With DFT-HSE06, we obtain for vanadium (V, which isn't a vacancy) on Ti's site in anatase TiO2 (I41/amd) (net spin 1 μB at charge +2 and 0 μB at charge +1) (remark: the same atoms are lower as another defect; the host also self-traps holes; such energies were too low in their lab check) a vertical photoionization energy for hole emission from charge state +2 of 2.14 eV.
With DFT-HSE06, we obtain for the H_i-Sc_Hf associate in HfO4Zr (Pc, No. 7) (net magnetization 0 μB (q = 0), 1 μB (q = -1)) (remark: one charge is never the lowest (negative U); such energies were too low in their lab check) a Franck-Condon photoionization energy for electron release from charge -1 of 1.33 eV.
With DFT-HSE06, we obtain for the Zr_i defect in monoclinic O2Zr (M_tot = 0 μ_B at q = 0, M_tot = 1 μ_B at q = -1, metastable state at q = 0) (remark: such energies were too low in their lab check) a Franck-Condon photoionization energy for electron release from charge -1 of 1.10 eV.
Calculations on the Ti_Hf-F_O associate in monoclinic HfO2 (P21/c, No. 14) (O site surrounded by 3 Hf atoms averaging 2.08 Å away, m_tot(q = 0) = 1 μB, m_tot(q = -1) = 2 μB) with DFT-HSE06 (remark: such energies were too low in their lab check) yield a Franck-Condon photoionization energy for electron release from charge -1 of 1.76 eV.
With HISS, we obtain for the Cl_i-Ge_Si associate in diamond cubic Si (Fd-3m, No. 227) (net magnetization 0 μB (q = +1), 1 μB (q = 0)) (remark: the pair isn't bound at some charges; such values missed their lab check) a Franck-Condon photoionization energy for electron release from charge 0 of 0.30 eV and a vertical emission energy for radiative hole capture at charge state 0 of 1.12 eV.